r2SCAN's bands fitted to HSE06's (with spin-orbit coupling) gives ScSeS [P-1] a band gap of the bands used, in HSE06 with spin-orbit coupling of 1.94 eV.
DFT (r2SCAN) predicts that Au5 Si1 Zn1 [P4/mmm, #123] has a root-mean-square Fermi velocity of 10.89 10⁵ m/s, a plasma frequency along a of 7.33 eV, a plasma frequency along b of 7.33 eV and a plasma frequency along c of 7.40 eV.